{"compound": "reactant complex of the gas-phase ligand exchange Mo(N(CH3)2)4 + Al(CH3)3 → Mo(N(CH3)2)3(CH3) + Al(N(CH3)2)(CH3)2", "system": "2S+1 = 1", "method": "ωB97M-V//ωB97X-D3(BJ) (ωB97X-V for some structures)", "remark": "not checked against measurements; spin-contaminated", "H_rel (298 K, separated reactants as zero) [kJ/mol]": -101.9}
{"compound": "orthorhombic RhSi", "space_group": "Pnma, #62", "system": "cadmium impurity atoms dissolved, rich limits from the elemental reference phases or the onset of spontaneous vacancy formation, neglecting secondary compound phases", "method": "r2SCAN", "remark": "this method missed its lab check", "activation energy for Si-vacancy-mediated diffusion at equilibrium under Rh-rich conditions, referenced to the most stable site [eV]": 2.04, "equilibrium activation energy for diffusion by the Si vacancy mechanism, relative to its most stable site (Si-rich limit) [eV]": 5.26}
{"compound": "TiN(111) with 1 ML O in the next-layer N positions and H on one third of the O", "system": "band of the antisymmetric C-H stretch of CH3 bonded to Si (6 modes per cell) at the reacting site after the step O-H* + SiMe3(NMe2) → O-SiMe3* + HNMe2, slab model with a cell area of 0.9 nm²", "method": "PBEsol", "remark": "an idealized termination; the product may have lower forms", "mean bond distance of the stretching bonds [Å]": 1.103}
{"compound": "pristine monoclinic ZrO2(-111)", "system": "F atom (bonded to Cl) of intact adsorbed ClF3, areal coverage of 0.75 per square nanometer", "method": "r2SCAN+rVV10", "remark": "at best metastable, as a reacted form is lower", "fluorine–chlorine bond length [Å]": 1.74, "height relative to the topmost heavy atom of the surface before adsorption [Å]": 3.1}
{"compound": "HfO2:N in the monoclinic P21/c phase, N on 3.12% of the anion sublattice, compensating V_O on 1.56% of sites", "system": "constrained to polar-phase (001) (ε_biaxial = 0%), own most stable orientation, Hf32O61N2 per cell", "method": "r2SCAN+rVV10", "remark": "not checked against measurements", "shortest edge length of the pseudo-cubic unit cell [Å]": 5.020, "intermediate pseudocubic lattice constant [Å]": 5.227, "longest pseudocubic lattice constant [Å]": 5.264}
{"compound": "Mo_Cu at the Al-terminated θ-CuAl2(001)/O-terminated α-quartz SiO2(0001) coincidence interface", "system": "solute coverage 1 atom per 1.08 nm², 3:5 coincidence cell, 15° rotation, SiO2 strained 3.5% and -0.4%", "method": "RPBE", "remark": "the same calculation in r2SCAN missed its lab check; an idealized interface, with no sites tried inside the SiO2; the partner has distorted; the conductor would break within itself first; the fracture surfaces are metastable; the bare oxygen-rich face may have a lower form", "change in Griffith work of interfacial separation per solute atom (Rice-Wang, negative if embrittling), solute on the CuAl2 fracture surface [eV]": 0.60}
{"compound": "alpha-cristobalite SiO2 (101) surface carrying 4.9 × 10¹⁴ single silanols/cm²", "system": "band of the Si-O stretch of OH bonded to Si (2 modes per cell) at the reacting site before the step O-Ru(C5H5)* + H2O → O-Ru(OH)* + CpH (earlier: RuCp2 binds at O-H and loses Cp as CpH), slab model with a cell area of 1.6 nm²", "method": "rev-vdW-DF2", "mean bond distance of the stretching bonds [Å]": 1.641}
{"compound": "monoclinic HfO2", "space_group": "P21/c, #14", "system": "Sn_{Hf}–N_{i} pair, charge 0, spin 1/2, about C1 symmetry, nucleus: O with 1 Sn at 2.02 Å and 2 Hf at 2.02 to 2.13 Å, 2.76 Å from the atom with the most spin", "method": "r2SCAN on HSE06 geometries", "remark": "in a test radical the isotropic part was over 25% off the all-electron value", "isotropic hyperfine parameter a for ¹⁷O [MHz]": -10.6, "¹⁷O dipolar hyperfine coupling T (A∥ = a_iso + 2T) [MHz]": -4.03}
{"compound": "yttrium interstitial in amorphous Ta50Si20N30", "system": "initially placed in the largest voids and relaxed, averaged over sites", "method": "PBEsol on r2SCAN geometries", "remark": "not checked against measurements; a learned potential made the glass; an estimate, as the glass settled further at some sites", "solution energy referenced to bulk Y [eV]": -0.70}
{"compound": "a-Si2N2O", "system": "reaction Si-O + CH3OH → Si-OCH3 + H-O of one molecule with one Si-O bond, representative scissile bond of 1.64 Å, attacked Si center bearing 1 O and 3 N, departing O 2-fold coordinated by Si with a bond angle of 128°", "method": "r2SCAN on r2SCAN+rVV10 geometries", "remark": "barely checked against measurements; a learned potential made the glass; probably about 0.2 eV too low, to judge by coupled cluster on molecules; the attacked bond doesn't fully break", "E(TS) − E(free molecule) − E(empty glass) [eV]": 3.86}
{"compound": "H(ads) on Rh(211) carrying 2.2 preadsorbed hfac ligands per square nanometre", "system": "1.78 nm² cell, hfac: hexafluoroacetylacetonate", "method": "RPBE//rev-vdW-DF2", "remark": "the same calculation in rev-vdW-DF2 missed its lab check on clean surfaces; the layer rearranges into a lower form than its reference; the search may have missed a lower arrangement of the layer", "energy of formation from H2(g) [eV]": -0.28}
{"compound": "loss of one H atom from adsorbed CH3N(CH2)CH2CH2N(CH3)CH3 to the surface, forming CH3N(CH)CH2CH2N(CH3)CH3* and H*, on Al-terminated Ni2Al3(10-11)", "method": "optB88-vdW//rev-vdW-DF2", "remark": "not checked against measurements", "ΔE of reaction with adsorbates at infinite separation [eV]": 0.03}
{"compound": "amorphous Ga-Zn mixed oxide with a molar Ga-to-Zn ratio of 1:1", "system": "Zn atom (bonded to 4 O; 3.86 Å from the defect) at interstitial H (charge -1; as H on metal; nearest metals Zn at 1.7 Å, Zn at 1.8 Å, Zn at 2.3 Å, Zn at 2.4 Å and Zn at 2.7 Å)", "method": "r2SCAN", "remark": "such values missed their lab check; a learned potential made the glass; usually not the lowest form at this charge; includes a lasting rearrangement of the glass", "zinc-67 quadrupolar coupling C_Q [MHz]": -22.8, "asymmetry parameter η of the electric field gradient tensor": 0.04}
{"compound": "reaction Cu(hfac)(cod)* → Cu(hfac)* + cod* on Al-terminated θ-CuAl2(001) precovered with 21.9 Cu per nm²", "system": "1.83 nm² cell, cod: 1,5-cyclooctadiene, hfac: hexafluoroacetylacetonate", "method": "optB88-vdW//rev-vdW-DF2", "remark": "the same calculation in rev-vdW-DF2 missed its lab check on clean surfaces' barriers; the barrier may be far too high, as the path may not begin at the reactant's lowest pose; counts from the reactant's rearranged layer; the top may be too high, as its layer is in a higher form than the reactant's; the layer is metastable; only an estimate, as no saddle converged", "TS energy vs. gas-phase reactant [eV]": -1.88}
{"compound": "cubic In2O3", "space_group": "Ia-3, #206", "system": "cubic bixbyite under relaxed (011)[100] shear", "method": "r2SCAN", "relative volume change at 1.4% shear strain [%]": 0.0, "relative volume change at 3.5% shear strain [%]": 0.0, "relative volume change at 7% shear strain [%]": 0.1, "relative volume change at 10.5% shear strain [%]": 0.2, "relative volume change at 14% shear strain [%]": 0.3, "relative volume change at 17.5% shear strain [%]": 0.6}
{"compound": "gaseous ZnMeEt", "system": "name: ethyl(methyl)zinc", "method": "binary-encounter-Bethe (BEB) theory on Hartree-Fock orbitals with an ωB97M-V threshold", "remark": "this method missed its lab check", "maximum total ionisation cross section by electron impact [Å²]": 11.7}
{"compound": "bare amorphous Al2O3", "system": "C atom (in C4H12NSi; bonded to 3 H and N; one of 2 alike) of reacted SiMe3(NMe2) (split into C4H12NSi (on Al and O) and CH3 (on Al)), coverage 0.90 per nm²", "method": "HSE06 ΔSCF on r2SCAN+rVV10 geometries", "remark": "its lab check passed, but had no case like this; one small patch, and a learned potential made the glass; other products may be lower", "C 1s BE (vs. E_vac of the adsorbate-free surface, one-point calibration to experiment) [eV]": 291.76}
{"compound": "beta-Ga2O3", "system": "N_{i} center, uncharged defect with 1 unpaired spin, mean over directions", "method": "HSE06 (partly with r2SCAN force constants) + T-matrix and Boltzmann transport", "remark": "the same calculation in r2SCAN missed its lab check; leaves out scattering by the defect's spin or reorientation", "threshold defect concentration (10% decrease in lattice thermal conductivity κ_lat, 300 K) [per cm³]": 9.6e+19}
{"compound": "H-covered NbN(100) at a coverage of 1.3 H atoms/nm², starting from the clean surface", "system": "reaction H(g) → H(surface), in-plane supercell area: 0.78 nm2", "method": "rev-vdW-DF2//r2SCAN+rVV10", "remark": "not checked against measurements", "mean energy of reaction for building up this coverage from zero [eV]": -2.38}
{"compound": "wurtzite BeO", "space_group": "P63mc", "system": "K on Be's site", "method": "r2SCAN with HSE06 band edges + a polaron self-interaction correction", "remark": "this method missed its lab check on levels", "ZPL of the conduction-band-to-defect transition (initial charge state 0) [eV]": 6.90, "lattice reorganization energy λ (e⁻ capture, initial q = 0) [eV]": 1.43, "mean phonon energy ħω for electron capture at q = 0 [meV]": 101, "S (Huang–Rhys, lower bound) for e⁻ capture at q = 0": 14.1, "configuration-coordinate crossing-point barrier for electron capture by the 0 charge state [eV]": 5.26, "300 K emission peak width (FWHM) for capture of a CBM electron by the 0 charge state [eV]": 0.91}
{"compound": "H-saturated Si(100)-(2×1) dimer surface, one H per dimer atom", "system": "reaction Si-H* + VOCl3 → Si-VOCl2* + HCl (ligand exchange on a hydrogen-ended surface), 1.18 nm² simulation cell", "method": "HSE06-D3(BJ)//r2SCAN+rVV10", "remark": "not checked against measurements; includes a rearrangement after desorption", "energy needed to release the adsorbed product into the gas phase [eV]": -0.23}
{"compound": "clean NiO(100)", "system": "reaction Ni* + 2 HCl(g) + 2 NH3(g) → Ni vacancy holding 2 H + NiCl2(NH3)2(g) at a top Ni atom (originally bonded to 5 O), in-plane supercell area: 1.38 nm2", "method": "RPBE//r2SCAN+rVV10", "remark": "not checked against measurements; another spin state is close in energy", "total reaction energy per atom removed [eV]": -1.92}
{"compound": "gaseous GeH(NH2)", "system": "name: amidohydridogermanium", "method": "binary-encounter-Bethe (BEB) theory on Hartree-Fock orbitals with an ωB97M-V threshold", "remark": "this method missed its lab check", "maximum total ionisation cross section by electron impact [Å²]": 6.77}
{"compound": "the aqueous cleavage of the Si-N bond of Si(NH2)2-NH in the ring Si(NH2)2NH(SiH2NH) (a cluster model of silicon nitride) by water (helped by H3PO4)", "system": "3 further explicit waters, etchant at 1 mol/L, associative path", "method": "PBE0-D3(BJ)/SMD//B3LYP-D4", "remark": "this method missed its lab check; the change with temperature is unreliable; ωB97M-V's Si-N barriers are far below those from measured etch rates", "log10(k_Eyring/s⁻¹) per bond at 80 °C with 1 mol/L etchant": 10.4, "log10(k_Eyring/s⁻¹) per bond at 160 °C with 1 mol/L etchant": 9.4}
{"compound": "intermediate in the gas-phase formation of Mo(CH3)4F2 and Al(CH3)2F from Mo(CH3)3F3 and Al(CH3)3 via ligand exchange", "system": "in the singlet state, with the new bonds and those yet to be cleaved", "method": "ωB97X-D3(BJ)", "relative entropy at 298 K and 1 bar (vs. separated reactants) [J/(mol K)]": -200.1, "Hirshfeld group charge Q of the atoms originating from the first reactant [e]": 0.06}
{"compound": "amorphous Ga-Zn oxide (Ga:Zn = 1:5)", "system": "O atom (bonded to 1 Ga and 3 Zn; 3.41 Å from the defect) at an O vacancy (charge 0; the missing O was bonded to 2 Ga and 1 Zn; nearest metals Ga at 1.6 Å, Ga at 1.8 Å, Zn at 2.5 Å, Zn at 3.0 Å and Zn at 3.4 Å)", "method": "r2SCAN", "remark": "not checked against measurements; a learned potential made the glass; with the core hole its sign may differ", "ΔE_B(O 1s, initial state) with respect to the pristine-film O average [eV]": 0.12, "ΔE_B(O 1s, initial state) with respect to the same site in the defect-free cell [eV]": -0.12}
{"compound": "reaction Pt(CH3)3(Cp)* → Pt(CH3)2(Cp)* + CH3* on Si-terminated PtSi(011) (axes b < a < c) precovered with 5.7 Cl per nm²", "system": "periodic surface cell of 1.58 square nanometres", "method": "optB88-vdW//rev-vdW-DF2", "remark": "the same calculation in rev-vdW-DF2 missed its lab check on clean surfaces' barriers; the surface itself rearranges", "activation energy (E_a) relative to the adsorbed reactant state [eV]": 1.01, "TS energy vs. gas-phase reactant [eV]": 0.41}
{"compound": "wurtzite AlN", "space_group": "P63mc, #186", "system": "Mg_{Al}–Mg_{Al} pair, charge 0, spin 1, about Cs symmetry, nucleus: Al with 4 N at 1.89 to 1.90 Å, 5.76 Å from the atom with the most spin", "method": "PBEsol on HSE06 geometries", "remark": "the isotropic part lacks core polarization", "a_iso(²⁷Al) [MHz]": 1.76, "axial part b of the aluminum-27 hyperfine interaction (A∥ = A_iso + 2b) [MHz]": 0.19}
{"compound": "rutile (TiO2)", "system": "Ga_{Ti}–v_{O} pair, charge 0, spin 1/2, about C1 symmetry, nucleus: O with 3 Ti at 1.84 to 2.02 Å, 2.02 Å from the atom with the most spin", "method": "HSE06", "remark": "the defect's images may have set the spin's place", "¹⁷O HFC principal value A_ii (lowest in magnitude) [MHz]": 0.47, "¹⁷O principal hyperfine coupling constant (middle by magnitude) [MHz]": 8.30, "oxygen-17 hyperfine interaction tensor eigenvalue farthest from zero [MHz]": 10.7, "core correction A_1c to the ¹⁷O Fermi-contact hyperfine coupling [MHz]": -1.29}
{"compound": "wurtzite ZnO", "space_group": "P63mc, #186", "system": "Se_{O} center, net magnetization 1 μB (q = +1), 0 μB (q = 0)", "method": "HSE06", "remark": "such barriers missed their lab check, and real ones can be far lower", "E_b,n (classical, CC diagram, q = +1 before capture) [eV]": 0.87}
{"compound": "4H-SiC", "space_group": "P63mc, #186", "system": "Al_{Si}–C_{Si} pair, 4H polytype, charge 0, spin 1/2, on the quasi-cubic site of Si and the quasi-cubic site of Si, about C1 symmetry, nucleus: Al with 4 C at 1.95 to 2.16 Å, part of the defect, 2.16 Å from the atom with the most spin", "method": "HSE06", "aluminum-27 nuclear quadrupole coupling eQV_zz/h [MHz]": 14.8, "η_Q": 0.07, "net spin within the atom's Voronoi cell [electrons]": 0.048, "s contribution to the site's PAW-sphere spin magnetisation [electrons]": -0.004, "integrated p spin density inside the atomic PAW sphere [electrons]": 0.025, "N_d↑ − N_d↓ in the atom's PAW sphere [electrons]": 0.012}
{"compound": "Mn on the Si site at the coincidence interface between tetragonal MoSi2(110) and N-terminated TiN(111)", "system": "solute coverage 1 atom per 0.71 nm², 4:9 coincidence cell, 0.1° rotation, TiN strained 0.9% and 0.6%", "method": "r2SCAN", "remark": "not checked against measurements; an idealized interface, with no sites tried inside the TiN; the solute relaxes over 1 Å off that site", "ΔE_seg for the lowest-energy segregation site, bulk MoSi2 substitutional reference (negative = attractive) [eV]": -1.40}